{"compound": "elementary step Mo(N(CH₃)₂)4* → Mo(CH₃NCH₂)(N(CH₃)₂)3* + H* on the Si-covered Mo(110) surface (14.3 Si atoms nm⁻²)", "system": "surface cell area 1.75 nm²", "method": "RPBE//rev-vdW-DF2", "remark": "it binds differently on the clean surface; the clean surface's cell may differ in width", "ETS(covered) − ETS(clean), both relative to the gas phase [eV]": 0.95}
{"compound": "amorphous InGaZnO₄ quenched at 270 K/ps", "system": "O atom (bonded to 2 Ga and 1 Zn; 3.11 Å from the defect) at an O vacancy (charge 0; the missing O was bonded to 2 In, 1 Ga and 1 Zn; nearest metals Ga at 1.5 Å, Zn at 2.2 Å, In at 2.3 Å, In at 2.8 Å and Ga at 3.3 Å)", "method": "r²SCAN", "remark": "such values missed their lab check; a learned potential made the glass", "nuclear quadrupole coupling constant C_Q of ¹⁷O [MHz]": 5.08, "quadrupole asymmetry parameter η": 0.45}